DFT-r2SCAN gives ZnIn4Ga (I422, No. 97) an interband ε2 (3 eV) of 5.3 and an interband ε2 (5 eV) of 1.0.
DFT-r2SCAN predicts that Zr2NiSi (P21/m, No. 11) has an interband ε2 (0.5 eV) of 82, an interband ε2 (0.75 eV) of 43, an interband ε2 (1 eV) of 27, an interband ε2 (1.25 eV) of 24, an interband ε2 (1.5 eV) of 22 and an interband ε2 (2 eV) of 14.
DFT-r2SCAN predicts that Y2Zn3Al (Fmmm, No. 69) has an interband ε2 (0.5 eV) of 59, an interband ε2 (0.75 eV) of 27, an interband ε2 (1 eV) of 14, an interband ε2 (1.25 eV) of 25, an interband ε2 (1.5 eV) of 18 and an interband ε2 (2 eV) of 11.
DFT-r2SCAN predicts that Sc3NS2 (P-3m1, No. 164) has an interband ε2 (3 eV) of 2.0 and an interband ε2 (5 eV) of 6.9.
DFT-r2SCAN predicts that La2Pd2GeP (P-6m2, No. 187) has an interband ε2 (0.5 eV) of 7.5, an interband ε2 (0.75 eV) of 24, an interband ε2 (1 eV) of 34, an interband ε2 (1.25 eV) of 23, an interband ε2 (1.5 eV) of 15 and an interband ε2 (2 eV) of 13.
DFT-r2SCAN predicts that Ti2TaZn (P4/mmm) has an interband ε2 (0.5 eV) of 50, an interband ε2 (0.75 eV) of 40, an interband ε2 (1 eV) of 41, an interband ε2 (1.25 eV) of 31, an interband ε2 (1.5 eV) of 19 and an interband ε2 (2 eV) of 21.
DFT-r2SCAN gives La3Ag4Al2 (C2/m, No. 12) an interband ε2 (0.5 eV) of 73, an interband ε2 (0.75 eV) of 54, an interband ε2 (1 eV) of 39, an interband ε2 (1.25 eV) of 29, an interband ε2 (1.5 eV) of 22 and an interband ε2 (2 eV) of 13.
r²SCAN+rVV10 predicts that C2H12FeN10O6 (P-1, No. 2) has an interband ε2 (0.5 eV) of 0.40, an interband ε2 (0.75 eV) of 0.13, an interband ε2 (1 eV) of 0.01, an interband ε2 (1.25 eV) of 0.00, an interband ε2 (1.5 eV) of 0.00 and an interband ε2 (2 eV) of 0.00.
DFT-r2SCAN predicts that Ag14InBi (P4/mmm, No. 123) has an interband ε2 (3 eV) of 5.3 and an interband ε2 (5 eV) of 4.0.
DFT-r2SCAN gives Sr2Pd6Ge3 (P-62m, No. 189) an interband ε2 (3 eV) of 12 and an interband ε2 (5 eV) of 4.7.
DFT-r2SCAN gives VCu2 (P6/mmm, No. 191) an interband ε2 (0.5 eV) of 23, an interband ε2 (0.75 eV) of 32, an interband ε2 (1 eV) of 53, an interband ε2 (1.25 eV) of 51, an interband ε2 (1.5 eV) of 39 and an interband ε2 (2 eV) of 42.
DFT-r2SCAN gives Sc8Ge3SbTe4 (R-3m) an interband ε2 (3 eV) of 12 and an interband ε2 (5 eV) of 7.5.
DFT-r2SCAN predicts that kappa-Co3AlC (Pm-3m) has an interband ε2 (0.5 eV) of 16, an interband ε2 (0.75 eV) of 23, an interband ε2 (1 eV) of 17, an interband ε2 (1.25 eV) of 14, an interband ε2 (1.5 eV) of 12 and an interband ε2 (2 eV) of 22.
DFT-r2SCAN gives PdPtGa2 (P21, No. 4) an interband ε2 (3 eV) of 16 and an interband ε2 (5 eV) of 7.1.
DFT-r2SCAN gives CaPd6Au6 (Immm, No. 71) an interband ε2 (3 eV) of 10 and an interband ε2 (5 eV) of 5.1.
DFT-r2SCAN predicts that BaCu2Sn (R-3m, No. 166) has an interband ε2 (3 eV) of 7.4 and an interband ε2 (5 eV) of 4.3.
DFT-r2SCAN predicts that L12 VPd3 has an interband ε2 (0.5 eV) of 114, an interband ε2 (0.75 eV) of 54, an interband ε2 (1 eV) of 45, an interband ε2 (1.25 eV) of 40, an interband ε2 (1.5 eV) of 33 and an interband ε2 (2 eV) of 27.
DFT-r2SCAN gives HfPd2Zn (Fm-3m, No. 225) an interband ε2 (3 eV) of 10 and an interband ε2 (5 eV) of 8.7.
DFT-r2SCAN predicts that Hf3Zr3NiBi2 (P-62m, No. 189) has an interband ε2 (3 eV) of 13 and an interband ε2 (5 eV) of 10.
DFT-r2SCAN gives ReRh2Pt2 (I4/mmm, No. 139) an interband ε2 (3 eV) of 18 and an interband ε2 (5 eV) of 6.6.
DFT-r2SCAN predicts that CoIr5Ga4 (P4/mmm, No. 123) has an interband ε2 (3 eV) of 16 and an interband ε2 (5 eV) of 7.9.
DFT-r2SCAN predicts that ScNiSi2 (Immm, No. 71) has an interband ε2 (3 eV) of 18 and an interband ε2 (5 eV) of 10.
DFT-r2SCAN gives Rh4IrPt4 (I4/mmm) an interband ε2 (0.5 eV) of 130, an interband ε2 (0.75 eV) of 72, an interband ε2 (1 eV) of 58, an interband ε2 (1.25 eV) of 47, an interband ε2 (1.5 eV) of 41 and an interband ε2 (2 eV) of 27.
r²SCAN+rVV10 gives Y4SiI5 (C2/m, No. 12) an interband ε2 (0.5 eV) of 3.1, an interband ε2 (0.75 eV) of 2.6, an interband ε2 (1 eV) of 1.7, an interband ε2 (1.25 eV) of 1.4, an interband ε2 (1.5 eV) of 4.9 and an interband ε2 (2 eV) of 6.8.